Simulation summary

DFT-PBEsol predicts that the (100) surface plane of Sc4FeRh3 intermetallic (space group I4/mmm) (film thickness 8.9 Å) has a mean distance to the nearest neighbour of 2.662 Å, a distance between the film's outermost nuclei of 6.841 Å and a shortest distance between two atoms of 2.593 Å. DFT (LDA) predicts that HC2N3 (space group Cmc21) has a calculated smallest direct gap of 4.872 eV. PET-OMat-S+D3(BJ) (machine-learned potential) gives a Zn atom occupying an In lattice site (site 1 of 2) in HgIn2Se2Te2 (space group C2) (1/10 substitution) a substitution energy of 0.40 eV. DFT (r2SCAN) gives an atomically thin sheet of ordered Sn0.5Ge0.5Se2 (space group C2/c) (1 monolayer) an ionization energy of 6.12 eV. DFT (r2SCAN) gives the titanium chromium silicide Ti3Cr3Si2 (space group R32) a volume of 13.2 Å³/atom. TASK gives a sheet of ThNI an ionization energy of 6.25 eV. r2SCAN+rVV10 predicts that a Zn atom occupying an Au lattice site in potassium gold selenide KAuSe (space group Cmcm) (1/8 substitution) (remark: doubtful: a missing or small moment may come from starting with too little spin, or none) has a calculated widest gap near the Fermi level of 1.760 eV and a calculated gap between filled and empty levels of 0.000 eV. DFT (r2SCAN) predicts that the (100) surface plane of D023 MgAg3 (film thickness 4.1 Å) has a mean distance to the nearest neighbour of 2.842 Å, a distance between the film's outermost nuclei of 2.196 Å and a shortest distance between two atoms of 2.819 Å. BEEF-vdW gives WC-type NbN (space group P-6m2) a density of states within about 0.4 eV of the Fermi level of 0.155 states/eV per atom. DFT-PBEsol gives the (100) surface plane of Na2ZnSiSe4 (space group I-4) (film thickness 13.3 Å) a mean distance to the nearest neighbour of 2.442 Å, a distance between the film's outermost nuclei of 12.60 Å and a shortest distance between two atoms of 2.212 Å. PET-OMat-S (machine-learned potential) gives SrPb4S5 (space group Immm) a bulk modulus of 49 GPa. DFT-PBEsol predicts that an In atom occupying a Hg lattice site in AgCuHgGeSe4 (space group I-4) (1/4 substitution) has a calculated gap between filled and empty levels of 0.000 eV. AM05 gives a neutral C vacancy in RbLaSiC4N8 (space group I-4) (30-atom cell) a net spin moment of the cell of 2 μB and a largest spin moment on one atom of 1.224 μB. DFT (r2SCAN) gives a neutral Sr vacancy in strontium silver zirconium sulfide Sr2Ag2ZrS5 (space group C2/m) (30 atoms per supercell) a mean outward shift of the defect site's first shell of neighbours of 0.160 Å and a largest shift of a host atom of 0.731 Å. hybrid DFT (HSE06) gives the (100) surface of In3N2P (space group Imm2) (7.4 Å film) a calculated band gap of 1.43 eV. hybrid DFT (HSE06) predicts that the gold indium chromium sulfide AuInCr4S8 (space group F-43m) has a calculated widest gap near the Fermi level of 0.952 eV, a calculated gap between filled and empty levels of 0.952 eV and a largest spin moment on one atom of 2.992 μB. DFT-PBEsol predicts that a Cd atom occupying a Pt lattice site in platinum nitride PtN2 (space group Pa-3) (1/16 substitution) has a substitution energy of 2.64 eV. PBEsol+D3(BJ) predicts that the (110) surface plane of In3Se2S2 (space group C2/m) (film thickness 11.1 Å) (remark: doubtful: it includes the strain energy of another functional's geometry) has a surface energy of 0.76 J/m2. DFT-PBEsol gives Fe2Pd5 intermetallic (space group C2/c) a lattice constant a of 12.05 Å, a lattice constant b of 4.641 Å, a lattice constant c of 6.993 Å, a density of 10.96 g/cm³, a mean distance to the nearest neighbour of 2.617 Å and a β of the conventional cell of 94.15 °. hybrid DFT (HSE06) gives AgCu2Zn3 intermetallic (space group P4/mmm) a density of states within about 0.4 eV of the Fermi level of 0.188 states/eV per atom. DFT-PBEsol gives O substituting for N (next to 3 Sc and 3 Ti) in Sc3Ti5N8 (space group R-3m) (6.25% O) a density of states within about 0.4 eV of the Fermi level of 0.362 states/eV per atom. rSCAN predicts that the (010) surface plane of ordered PbS0.6Te0.4 (space group R-3m) (film thickness 8.7 Å) has an ionization energy of 4.82 eV. r2SCAN+D3(BJ) predicts that the tantalum aluminum germanide Ta4AlGe (space group I422) has a formation energy of -0.32 eV/atom. DFT (LDA) predicts that the (11-20) surface of Ge9C (space group R3m) (3.9 Å film) has an electron affinity of 4.26 eV. hybrid DFT (HSE06) gives the (010) surface of Pb5Se3Te2 (space group Immm) (6.3 Å film) a calculated band gap of 1.44 eV. DFT-PBEsol predicts that the (100) surface plane of VAu3 intermetallic (space group P4/nmm) (film thickness 4.7 Å) has a work function of 4.71 eV. AM05 predicts that ZnN6 (space group C2) (remark: doubtful: it includes the strain energy of another functional's geometry) has a formation energy of 0.33 eV/atom. Experiment gives ZnN6 (phase not stated) a formation enthalpy of 52 kcal/mol (298.15 K). r2SCAN+D4+SOC predicts that the (10-10) surface of CsIBr2 (space group R-3m) (14.8 Å film) (remark: doubtful: it includes the strain energy of another functional's geometry) has a surface energy of 0.15 J/m2. hybrid DFT (HSE06) predicts that a neutral In vacancy (site 3 of 3) in indium aluminum antimonide In6AlSb7 (space group Imm2) (28 atoms per supercell) has a calculated gap between filled and empty levels of 0.000 eV. MS-B86bl gives an atomically thin sheet of Sn2PtS5Se (space group Cm) (1 monolayer) (remark: doubtful: it includes the strain energy of another functional's geometry) a formation energy of -0.37 eV/atom. HSE12 predicts that the (11-20) surface plane of Y3AsS2 (space group P-3m1) (film thickness 7.9 Å) has a density of states within about 0.2 eV of the Fermi level of 0.374 states/eV per atom. TM predicts that Sb substituting for Se in MgCd2S2Se (space group Imm2) (1 in 5) has a net spin moment of the cell of 1 μB and a largest spin moment on one atom of 0.236 μB.